DFT results

Q: What does r²SCAN+rVV10 give for the (011) surface of Rb5TlSe4 (Pmmn)?
A: The surface energy γ is 0.25 J/m².

Q: What does r²SCAN+rVV10 give for zinc-blende InAs (F-43m)?
A: The density ρ is 5.60 g/cm3, the E<sub>hull</sub> (compound itself excluded from the hull) is -274 meV/atom and the cohesion energy is 3.21 eV/atom.
Experimentally, it has a density of 5.68 g/cm³ (300 K) and a cohesive energy of 145 kcal/mol.

Task: estimate the r²SCAN result for CaPt<sub>4</sub>Ge<sub>2</sub> (P4<sub>2</sub>/mnm, no. 136).
Answer: formation energy from the elements -0.73 eV/atom

Q: What does diffusion Monte Carlo on cohesion (with LDA's fixed nodes) give for orthorhombic BeSiN2 (Pna21)?
A: The diffusion Monte Carlo cohesive energy is 5.87 eV/atom.

Task: estimate the r²SCAN result for the BaSbF<sub>5</sub> (010) surface (Pbcm, no. 57).
Answer: ionization energy 7.03 eV

Task: estimate the r²SCAN+rVV10 result for Ba<sub>3</sub>SiI<sub>2</sub> (Fddd, no. 70).
Answer: density ρ 4.43 g/cm3, E<sub>hull</sub> (compound itself excluded from the hull) -25 meV/atom and cohesion energy 3.74 eV/atom

Task: estimate the r²SCAN result for Ca<sub>6</sub>VO<sub>8</sub> (Fm-3m, no. 225).
Answer: density ρ 3.36 g/cm3, E<sub>hull</sub> (compound itself excluded from the hull) 32 meV/atom and cohesion energy 5.78 eV/atom

Task: estimate the r²SCAN result for the MnRh<sub>4</sub>Sn<sub>6</sub> (110) surface (I-42m, no. 121).
Answer: surface energy γ 1.29 J/m²

Task: estimate the r²SCAN+rVV10 result for the TlGaSe<sub>2</sub> (100) surface (I4/mcm, no. 140).
Answer: surface energy γ 0.34 J/m²

Q: What does r²SCAN+rVV10 give for Co<sub>3</sub>Ni (Pm-3m, no. 221)?
A: The volume per atom is 10.6 Å³/atom.

Task: estimate the DFT (HSE06) result for MgFeCrO<sub>4</sub> (Imma, no. 74).
Answer: E<sub>g</sub> (HSE06 starting point for G₀W₀) 2.73 eV

Q: What does HSE06 give for SrCaAl<sub>2</sub>Si<sub>2</sub>N<sub>6</sub> (P1, no. 1)?
A: The calculated smallest valence-to-conduction band separation at the same k-point is 4.63 eV and the calculated band gap in the presence of spin-orbit coupling is 4.63 eV.

Q: What does r²SCAN give for Co8N (Fm-3m)?
A: The volume per atom is 10.2 Å³/atom.

Q: What does r²SCAN give for MgPt7 (Fm-3m)?
A: The magnetic moment per atom is 0.00 μB per atom.

Task: estimate the r²SCAN+U result for La5Mo4O16 (P1).
Answer: magnetic moment per atom 0.12 μB per atom

Task: estimate the r²SCAN+U result for PbCuAsO4 (P-1).
Answer: volume per atom 15.4 Å³/atom

Task: estimate the r²SCAN result for FeCoSi<sub>2</sub> (P2<sub>1</sub>, no. 4).
Answer: density ρ 6.63 g/cm3, E<sub>hull</sub> (compound itself excluded from the hull) -12 meV/atom, cohesion energy 5.08 eV/atom and density of states at the Fermi level 0.14 per eV per atom

Q: What does r²SCAN give for BaMgH<sub>4</sub> (Cmcm, no. 63)?
A: The bulk modulus B<sub>0</sub> is 37 GPa.

Q: What does r²SCAN+rVV10 give for La<sub>4</sub>GaTe<sub>3</sub> (P2/c, no. 13)?
A: The calculated E<sub>gap</sub> is 0.00 eV.

Task: estimate the r²SCAN result for CaLuMn4Si4 (P4/mmm).
Answer: volume per atom 16.8 Å³/atom

Task: estimate the r²SCAN result for Dy<sub>2</sub>Fe<sub>12</sub>Al<sub>5</sub> (R3m, no. 160) (remark: 4f moments left out).
Answer: magnetic moment per atom 1.53 μB per atom

Q: What does r²SCAN+U+rVV10 give for Co<sub>2</sub>(PO<sub>4</sub>)(OH) (Pnnm, no. 58)?
A: The density ρ is 3.83 g/cm3 and the E<sub>hull</sub> (compound itself excluded from the hull) is -13 meV/atom.

Q: What does r²SCAN give for Li<sub>6</sub>Pd<sub>2</sub>Si (R-3m, no. 166)?
A: The volume per atom is 13.7 Å³/atom.

Task: estimate the r²SCAN result for TiCrC<sub>2</sub> (P6<sub>3</sub>/mmc, no. 194).
Answer: modulus of rigidity 191 GPa and elastic modulus 459 GPa